tetragonal ordered Ba₀.₅Ca₀.₅TaO₃ in I4̄2m, no. 121 by DFT-PBE → density 7.803 g/cm³, mean distance to the nearest neighbour 2.185 Å, lattice constant a 5.753 Å, lattice constant c 8.169 Å, mean distance from the Ba site to its 12 nearest neighbours 2.884 Å
HfCoB2 in I-4m2 by DFT-PBEsol → density 10.53 g/cm³, mean distance to the nearest neighbour 2.002 Å, lattice constant a 3.121 Å, lattice constant c 16.78 Å, mean distance from the Hf site to its 7 nearest neighbours 2.499 Å
cubic Li₆MgF₈ in Fm3̄m, no. 225, ε_biax = -2% in the (110) plane by DFT-PBEsol → density 2.741 g/cm³, mean distance to the nearest neighbour 1.968 Å, shortest distance from F to its first shell of neighbours 1.930 Å, longest distance from F to its first shell of neighbours 2.051 Å, strain normal to the (110) plane 1.102 %
monoclinic Sb₄Ga₃BN₈ in Pm, no. 6 by DFT-PBE → density 5.503 g/cm³, mean distance to the nearest neighbour 1.901 Å, lattice constant a 5.498 Å, lattice constant b 3.196 Å, lattice constant c 14.18 Å, β of the conventional cell 97.26 °